formula; case; method; remark; result
5-layer stack of WSe2 in AbA CaC AbA BaB AbA stacking; sites lettered from the bottom, anions in capitals; optB86b-vdW; not checked against measurements; "VBM relative to the vacuum level above -5.064 eV; energy of the conduction band bottom with the top-side vacuum level set to zero -3.995 eV"
5-layer stack of MoS2 in AbA BcB CaC AcA CaC stacking; sites lettered from the bottom, anions in capitals; rev-vdW-DF2 with spin-orbit coupling; not checked against measurements; "VBM at Γ relative to the vacuum level above -5.554 eV; layer 1 character of the valence-band maximum (bottom layer = 1) 3 %; layer 2 character of the valence-band maximum (bottom layer = 1) 20 %; layer 3 character of the valence-band maximum (bottom layer = 1) 40 %; layer 4 character of the valence-band maximum (bottom layer = 1) 30 %; layer 5 character of the valence-band maximum (bottom layer = 1) 7 %"